DFT results

At the HSE06 level, Mn2Fe2Ni [I4mm] (-0.5% uniaxial strain along [001]) shows an average DOS within approximately ±0.2 eV of the Fermi level of 0.407 states/eV per atom, a near-EF spin polarization of -39.75 %, a highest spin moment of any atom of 4.249 Bohr magnetons and a uniaxial normal stress (compression negative) of -0.294 GPa.
According to LDA, AgAu2In [C2/m] has an average DOS within approximately ±0.2 eV of the Fermi level of 0.314 states/eV per atom and an average Fermi velocity of 11.20 10⁵ m/s.
According to TASK, AlInPdRu [F-43m] has an average DOS within approximately ±0.2 eV of the Fermi level of 0.374 states/eV per atom and an average Fermi velocity of 5.526 10⁵ m/s.
According to HSE06, C4MoW4 [I4/m] has an average DOS within approximately ±0.2 eV of the Fermi level of 0.456 states/eV per atom.
According to r²SCAN+SOC, Cu3Ir [P-6m2] has an average DOS within approximately ±0.2 eV of the Fermi level of 0.552 states/eV per atom.
At the optB86b-vdW level, CN2Ta3 [Amm2] shows an average DOS within approximately ±0.2 eV of the Fermi level of 0.226 states/eV per atom.
According to MGGAC, MgNb2Ni3 [P4/mmm] (-1.6% biaxial strain in the (001) plane) has an average DOS within approximately ±0.2 eV of the Fermi level of 0.626 states/eV per atom.
At the HSE06 level, AlGa3N2P2 [R3m] shows an average DOS within approximately ±0.2 eV of the Fermi level of 0.033 states/eV per atom.